Calculated properties

HSE06 ΔSCF on r²SCAN+rVV10 geometries predicts that a surface Hf atom (bonded to 4 O, 2 F and H; 1.1 Å below the adsorbate-free surface's top heavy atom) beside intact adsorbed GeH4 on monoclinic HfO2 with a fluorinated (001) face carrying bridging fluorine at an areal density of 7.6 nm⁻² (surface coverage 0.95 nm⁻²) (remark: its lab check passed, but had no case like this; one of several forms of this termination; the surface is metastable, as it has a lower form; less sure for a transition metal in a compound) has a core-level Hf 4f7/2 binding-energy shift (relative to the substrate's own line) of 0.12 eV.